Measurements on CaF2 (fluorite, Fm-3m) find a surface energy of 0.45 J/m² (controlled cleavage). Calculations on the (010) surface of CaF2 (space group Pnma) (7.1 Å film) with PBEsol yield a surface energy of 0.57 J/m².
With PBE, we obtain for the (110) surface of Mn3Al (space group Fm-3m) (6.1 Å film) (remark: not the ground state; doubtful: the reference from which the result counts may be unsound) a surface energy of 1.84 J/m².
Calculations on a (101)-oriented surface of Cu₂Al₃ (space group I4/mmm) (10.9 Å slab) with EAM (force field) yield a surface energy of 1.39 J/m².
With SevenNet-l3i5 (machine-learned potential), we obtain for a (100)-oriented surface of W₂Mo (space group C2/m) (9.5 Å slab) a surface energy of 4.34 J/m².
Calculations on a (110)-oriented surface of Fe₂CoAg (space group Pmmm) (6.4 Å slab) with PBE yield a surface energy of 1.62 J/m².
With r2SCAN, we obtain for a (010)-oriented surface of ordered Ta₀.₅Nb₀.₅ (space group Cmmm) (9.3 Å slab) a surface energy of 2.38 J/m².
Calculations on a (110)-oriented surface of β-mercuric sulfide (12.5 Å slab) with vdW-DF-cx (remark: doubtful: it includes the strain energy of another functional's geometry) yield a surface energy of 0.32 J/m².
With AM05, we obtain for a (010)-oriented surface of VMoH (space group Cm) (4.7 Å slab) a surface energy of 3.09 J/m².